DFT results

In<sub>2</sub>BiS<sub>4</sub> (No. 74), +3% [010] uniaxial strain
functional: PET-MAD-S 1.6 (machine-learned potential)
remark: doubtful: it relaxed to a cell whose proportions differ from the given one's by over 8%
average volume per atom: 25.7 Å3/atom

Ca<sub>2</sub>Pt<sub>2</sub>Hg (No. 71)
functional: r2SCAN
B<sub>0</sub>: 83 GPa

CeLuK2F8 (P4/mmm)
functional: SevenNet-0 (machine-learned potential)
frequency of the lowest Γ-point optical mode (negative values denote imaginary frequencies): 24.18 cm^-1

ordered Cd<sub>0.25</sub>Hg<sub>0.75</sub>S (No. 38)
functional: Stillinger-Weber (force field)
average volume per atom: 25.1 Å3/atom

SnGe<sub>3</sub>Se<sub>3</sub>Te (No. 6), +1.2% (001) biaxial strain
functional: rev-vdW-DF2
CBM effective mass: 0.23 m0

Mn<sub>3</sub>As (No. 182)
functional: HSE06
remark: not the ground state
calculated band-gap energy: 0.00 eV

Ag<sub>6</sub>CdGe (No. 123)
functional: r2SCAN
density of states within about 0.2 eV of the Fermi energy: 0.282 states/eV per atom

Ag2PdO2 (Immm), -2% biaxial strain in the (010) plane
functional: LDA
frequency of the lowest Γ-point optical mode (negative values denote imaginary frequencies): 22.80 cm^-1

Pb<sub>4</sub>SnSe<sub>2</sub>Te<sub>3</sub> (No. 44)
functional: HSE06
calculated minimum vertical band gap: 0.699 eV

CsCuSe (No. 63)
functional: PET-MAD-S 1.6+D3(BJ) (machine-learned potential)
frequency of the lowest Γ-point optical mode (negative values denote imaginary frequencies): 22.04 cm^-1

GeSnO<sub>3</sub> (No. 160)
functional: r2SCAN
Hill-averaged shear modulus G<sub>H</sub>: 55.40 GPa
Young's modulus (Voigt–Reuss–Hill average): 144.5 GPa
c<sub>11</sub>: 245.3 GPa
c<sub>12</sub>: 128.1 GPa
c<sub>13</sub>: 67.54 GPa

V<sub>4</sub>Mo<sub>3</sub> (No. 166)
functional: r2SCAN
calculated band-gap energy: 0.00 eV